Q: What does DD-r2SCANH give for orthorhombic LaO₃Y (+1.2% biaxial strain parallel to (001))?
A: The calculated smallest direct gap is 7.345 eV.

Q: What does HSE give for ordered Cd₀.₈Hg₀.₂S in I4̄m2?
A: The calculated smallest direct gap is 1.696 eV.